FeGa2 [Pmmm] | hybrid DFT (HSE06) | magnetic moment 0.0 μ_B/atom
BiP3O4F4 [P1, #1] | rVV10 (remark: doubtful) | mh* (harmonic average over directions) 1.802 m_e